DFT results

| compound | symmetry | system | functional | theoretical smallest valence-to-conduction band gap at the same k-point [eV] |
|---|---|---|---|---|
| W₃S₂Se₄ | P3m1 | +1.5% strain applied along the [11-20] axis | sX-LDA | 0.979 |